Calculated properties

binary-encounter-Bethe (BEB) theory on G0W0 levels//ωB97X-D3(BJ) gives gaseous AlH(NEt2) (name: (diethylamido)hydridoaluminium) (remark: not checked against measurements) a total cross section for ionization by electron impact at 50 eV of 17.7 Å², a total cross section for ionization by electron impact at 70 eV of 18.3 Å², a total cross section for ionization by electron impact at 100 eV of 17.5 Å², a total cross section for ionization by electron impact at 200 eV of 13.5 Å², a total cross section for ionization by electron impact at 500 eV of 7.74 Å² and a total cross section for ionization by electron impact at 1000 eV of 4.65 Å².
binary-encounter-Bethe (BEB) theory on G0W0 levels//ωB97X-D3(BJ) gives gaseous TiCl2(NH3) (name: amminedichlorotitanium) (remark: not checked against measurements) a total cross section for ionization by electron impact at 50 eV of 14.3 Å², a total cross section for ionization by electron impact at 70 eV of 14.8 Å², a total cross section for ionization by electron impact at 100 eV of 14.3 Å², a total cross section for ionization by electron impact at 200 eV of 11.2 Å², a total cross section for ionization by electron impact at 500 eV of 6.52 Å² and a total cross section for ionization by electron impact at 1000 eV of 3.94 Å².
binary-encounter-Bethe (BEB) theory on G0W0 levels//ωB97X-D3(BJ) gives gaseous ZrO(OH) (name: hydroxooxozirconium) (remark: not checked against measurements) a total cross section for ionization by electron impact at 50 eV of 8.67 Å², a total cross section for ionization by electron impact at 70 eV of 9.14 Å², a total cross section for ionization by electron impact at 100 eV of 8.98 Å², a total cross section for ionization by electron impact at 200 eV of 7.32 Å², a total cross section for ionization by electron impact at 500 eV of 4.42 Å² and a total cross section for ionization by electron impact at 1000 eV of 2.71 Å².
binary-encounter-Bethe (BEB) theory on G0W0 levels//ωB97X-D3(BJ) gives gaseous In(NMe2)2 (name: bis(dimethylamido)indium) (remark: not checked against measurements) a total cross section for ionization by electron impact at 50 eV of 21.6 Å², a total cross section for ionization by electron impact at 70 eV of 22.8 Å², a total cross section for ionization by electron impact at 100 eV of 22.1 Å², a total cross section for ionization by electron impact at 200 eV of 17.6 Å², a total cross section for ionization by electron impact at 500 eV of 10.5 Å² and a total cross section for ionization by electron impact at 1000 eV of 6.38 Å².
binary-encounter-Bethe (BEB) theory on G0W0 levels//ωB97X-D3(BJ) predicts that gaseous Ru(dmbd) (name: (2,3-dimethylbutadiene)ruthenium) (remark: not checked against measurements) has a total cross section for ionization by electron impact at 50 eV of 25.9 Å², a total cross section for ionization by electron impact at 70 eV of 26.6 Å², a total cross section for ionization by electron impact at 100 eV of 25.5 Å², a total cross section for ionization by electron impact at 200 eV of 19.9 Å², a total cross section for ionization by electron impact at 500 eV of 11.6 Å² and a total cross section for ionization by electron impact at 1000 eV of 6.97 Å².
binary-encounter-Bethe (BEB) theory on G0W0 levels//ωB97X-D3(BJ) predicts that gaseous SnHEt2 (name: diethylhydridotin) (remark: not checked against measurements) has a total cross section for ionization by electron impact at 50 eV of 17.1 Å², a total cross section for ionization by electron impact at 70 eV of 17.4 Å², a total cross section for ionization by electron impact at 100 eV of 16.5 Å², a total cross section for ionization by electron impact at 200 eV of 12.5 Å², a total cross section for ionization by electron impact at 500 eV of 7.09 Å² and a total cross section for ionization by electron impact at 1000 eV of 4.24 Å².
binary-encounter-Bethe (BEB) theory on G0W0 levels//ωB97X-D3(BJ) predicts that gaseous Fe(dmbd) (name: (2,3-dimethylbutadiene)iron) (remark: not checked against measurements) has a total cross section for ionization by electron impact at 50 eV of 19.9 Å², a total cross section for ionization by electron impact at 70 eV of 21.0 Å², a total cross section for ionization by electron impact at 100 eV of 20.6 Å², a total cross section for ionization by electron impact at 200 eV of 16.7 Å², a total cross section for ionization by electron impact at 500 eV of 10.1 Å² and a total cross section for ionization by electron impact at 1000 eV of 6.20 Å².
binary-encounter-Bethe (BEB) theory on Hartree-Fock orbitals with an ωB97M-V threshold predicts that gaseous SeMe(NiPr2) (name: (diisopropylamido)(methyl)selenium) (remark: not checked against measurements) has a total cross section for ionization by electron impact at 50 eV of 24.0 Å², a total cross section for ionization by electron impact at 70 eV of 25.3 Å², a total cross section for ionization by electron impact at 100 eV of 24.5 Å², a total cross section for ionization by electron impact at 200 eV of 19.2 Å², a total cross section for ionization by electron impact at 500 eV of 11.2 Å² and a total cross section for ionization by electron impact at 1000 eV of 6.73 Å².